Calculated properties

[r²SCAN+rVV10] Mg_6 on α-Al2O3(0001) with 15.3 μ-OH per nm² (hydroxylated surface), most favorable adsorption geometry found, cluster unreacted with the surface (remark: this method missed its lab check): binding energy per atom against isolated adatoms (positive if bound) = 0.35 eV, energy to detach one atom as an isolated adatom = 0.02 eV, energy per atom relative to the bulk metal = 0.95 eV, binding energy per atom against free atoms (positive if bound) = 0.87 eV, energy to split into adsorbed clusters of 4 and 2 atoms = 0.57 eV, energy to split into adsorbed clusters of 3 and 3 atoms = 0.45 eV